Cu2ZnGeS4 (Ama2); MGGAC; electronic density of states near the Fermi level (within about 0.4 eV) 0.296 states/eV per atom
Rb3KI4 (Cmmm); HSE06; mean atomic volume 50.2 Å^3/atom
Al2La2ZnMg (Immm); PET-MAD-S 1.6 (machine-learned potential) (remark: without LO-TO splitting); highest Γ-point phonon frequency 312 1/cm
CaCu4SbAs (Cmmm); r²SCAN; electronic density of states near the Fermi level (within about 0.4 eV) 0.217 states/eV per atom
TiCaK2Se4 (P1); r²SCAN; crystal density 3.673 g/cm^3; mean nearest-neighbor separation 2.737 Å; lattice parameter along the a axis 8.219 Å; unit cell dimension b 8.907 Å; cell parameter along the c axis 10.73 Å
Mg4Nb2O9 (P63/m); HSE06; calculated min. direct gap 5.693 eV
CrNb4B6 (Cmmm); PET-OMat-S (machine-learned potential) (remark: without LO-TO splitting); highest Γ-point phonon frequency 936 1/cm
Zn3MgSTe3 (Amm2), +2% [100] uniaxial strain; HSE06; effective mass of electrons 0.16 mₑ